DFT results

According to HSE06-D3(BJ)//r2SCAN+rVV10, the etch step (*O)3Si(OH) + H2O(g) → (*O)2Si(OH)2 + *OH (H2O breaking the Si-O back bond, with a neighbouring group of the surface as the proton's relay) on amorphous SiO2 with a free OH density of 1.4 nm⁻² (four-coordinate Si site, Si-O = 1.62/1.64/1.64/1.66 Å in the initial state, 1.64 Å bond dissociates, 1.45 nm² periodic cell) (remark: r2SCAN+rVV10 missed its lab check on barriers; a higher saddle may lie on the way; one patch of a glass that a learned potential made; one site of one small amorphous model; other bonds change too; the barrier may be largely the molecule's release from another site; the surface is metastable, as it has a lower form) has an E_act (adsorbed reactants → TS) of 2.14 eV, a transition state energy ETS referenced to the free reactants of 1.14 eV and a reverse barrier of 2.09 eV.

According to rev-vdW-DF2, solid Tm(C2H12B2N)3(thf) (C2H12B2N has SMILES [BH3-][N+]([BH3-])(C)C) (molecular crystal, space group P21/c, Z = 4 in the primitive cell) (remark: this method missed its lab check on differences between like compounds) has a zero-point energy contribution to the sublimation enthalpy of -1.8 kJ mol⁻¹.

According to PBEsol on r2SCAN+rVV10 geometries, the Mo(110)/w-Al0.67Sc0.33N(0001)/Mo(110) capacitor in short circuit (8 cation planes thick, ordered alloy with zigzag chains of the rarer cation, bcc Mo strained to fit the film, single domain, with 1/3 O added for each outermost cation at its top interface, polarized away from the top interface) (remark: not checked against measurements; an interface reacted) has an out-of-plane internal field E_int in the film (positive if parallel to the polarization) of 0.1 MV/cm.

At the HSE06 ΔSCF on r2SCAN geometries level, an O atom (neighbours In at 2.00 Å (which has 5 O), In at 2.07 Å (5 O), In at 2.12 Å (5 O)) in amorphous In2O3 (defect-free, quenched sample 5) (remark: not checked against measurements; a learned potential made the glass) shows a ΔBE(O 1s) relative to the O mean in the defect-free film of -0.07 eV.

According to PBEsol on r2SCAN geometries, an Mo atom inserted into amorphous Al3O3N (q = 0, average of the lowest-energy sites of the cells) (remark: not checked against measurements; a learned potential made the glass) has a solution energy with bulk molybdenum as the reference state of 4.70 eV and a solution energy relative to a free molybdenum atom of -2.41 eV.

According to r2SCAN on HSE06 geometries, a manganese dopant on a gallium site in monoclinic gallium sesquioxide (charge -1, spin 5/2, on the Ga site with 6 O at a mean 2.00 Å, about Cs symmetry, nucleus: O with 2 Ga at 1.80 Å and 1 Mn at 2.06 Å, 2.06 Å from the atom with the most spin) has a ¹⁷O quadrupolar coupling constant CQ of 5.64 MHz and a Voronoi atomic spin population ρ of 0.061 electrons.

According to r2SCAN with HSE06 band edges + a hydrogenic model with r2SCAN's band mass, a magnesium interstitial defect in Ga7AlAs8 [F-43m] (ordered alloy, under the most favorable growth conditions for the defect, Δμ_Mg = -0.72 eV relative to the elemental phase) (remark: a lower state may be missing; not checked against measurements) has a formation energy E_f of the defect with charge +1 for a Fermi level at the top of the valence band of 1.94 eV and a formation energy E_f of the defect with charge 0 for a Fermi level at the top of the valence band of 3.42 eV.

At the transition-state theory on HSE06-D3(BJ)//r2SCAN+rVV10 level, the reaction SiH3(NSi2H6) → SiH3* + NSi2H6* (dissociative adsorption) on bare monoclinic HfO2(-111) (1.31 nm² cell) (remark: r2SCAN+rVV10 missed its lab check on barriers; a higher saddle may lie on the way) shows a log10(kf/s⁻¹) at 100 °C starting from the adsorbed pre-reaction complex of 10.1, a log10(kf/s⁻¹) at 200 °C starting from the adsorbed pre-reaction complex of 10.8, a log10(kf/s⁻¹) at 300 °C starting from the adsorbed pre-reaction complex of 11.3 and a log10(kf/s⁻¹) at 400 °C starting from the adsorbed pre-reaction complex of 11.6.

According to hybrid DFT (HSE06), Cl on O's site next to Zn on Al's site in alpha-Al2O3 [R-3c] (charge +1, spin 1/2, about C1 symmetry, nucleus: Cl with 3 Al at 2.14 to 2.25 Å and 1 Zn at 2.41 Å, part of the defect, 2.7 Å from the atom with the most spin) (remark: the sign means little, as η is near 1) has a ³⁵Cl quadrupole coupling constant of 12.8 MHz and a quadrupolar asymmetry parameter ηQ of 0.91.

At the r2SCAN on HSE06 geometries level, a vacant oxygen site paired with a fluorine dopant on an oxygen site in hafnium(IV) silicate [I4_1/amd] (charge 0, spin 1/2, about Cs symmetry, nucleus: Hf with 7 O at 2.08 to 2.27 Å, 2.98 Å from the atom with the most spin) (remark: hardly checked against measurements for such a metal; this charge is never the stable one; the orbital term is left out, and may be large; the isotropic part lacks core polarization) shows an A_iso(¹⁷⁷Hf) of 36.1 MHz and an axial part (A∥ − A_iso)/2 of the ¹⁷⁷Hf hyperfine tensor of 1.98 MHz.

According to optB88-vdW//rev-vdW-DF2, the reaction Rh(cyclo[CH2CH2CHCHCH2CHCHCH])(Cp)* → Rh(Cp)* + cyclo[CH2CH2CHCHCH2CHCHCH]* on Rh(100) (remark: the same calculation in rev-vdW-DF2 missed its lab check; an adsorbate's ring lies on the surface, and has nearly left its metal; close to its periodic image, so may depend on the cell's size; DFT didn't follow the whole path; an earlier saddle may be higher) has an Ea from the adsorbed reactant of 0.44 eV.

According to HSE06 ΔSCF on r2SCAN geometries, an oxygen interstitial defect paired with a silicon antisite on the carbon site in 4H-carborundum (4H polytype, charge 0, on the C site with 4 Si at 1.89 Å, atom: C with 4 Si at 1.80 to 1.95 Å and 1 O at 2.30 Å, 2.3 Å from the defect) (remark: such values missed their lab check) has a C 1s core-level shift relative to the same site in the perfect crystal of -0.48 eV and a C 1s XPS chemical shift vs. the mean of all carbon sites in the defect-free crystal of -0.50 eV.